Simulation summary

crystal  space group  system  functional  remark  surface formation energy [J/m2]
CaBi  P6₃/mmc  (101̄0) slab, 16.8 Å slab  DFT (r2SCAN)  -  0.54
Sr₂Pd₂Al  Fdd2  (100) slab, 7.7 Å slab  r2SCAN+rVV10  doubtful: it includes the strain energy of another functional's geometry  1.05
LaRuIn  P6̄2m  (101̄0) slab, 19.3 Å slab  DFT (PBEsol)  -  1.09
Sc₂GeTe  P6₃/mmc  (112̄0) slab, 4.0 Å slab  r2SCAN+rVV10  doubtful: it includes the strain energy of another functional's geometry  1.07
MgZr  P4/nmm  (110) slab, 10.8 Å slab  DFT (PBEsol)  -  1.39
BaLaS₂F  P4/nmm  (100) slab, 4.2 Å slab  r2SCAN+SOC  -  0.59
PdCuSn  I4/mmm  (001) surface, 20.3 Å film  HSEsol  doubtful: it includes the strain energy of another functional's geometry  0.95
Mg₄La₂PtCu  Amm2  (010) slab, 8.7 Å slab  r2SCAN+SOC  -  1.01
Hf₂Ti₃CN₄  I4mm  (110) slab, 6.5 Å slab  r2SCAN+SOC  doubtful: it includes the strain energy of another functional's geometry  1.52
CsCl-type ThSb  -  (110) slab, 16.2 Å slab  DFT-LDA  doubtful: it includes the strain energy of another functional's geometry  0.98
LaPdGa  P6̄2m  (101̄0) slab, 12.4 Å slab  DFT (PBEsol)  -  1.23
Ti₃In  I4/mmm  (100) slab, 4.0 Å slab  DFT (r2SCAN)  -  1.71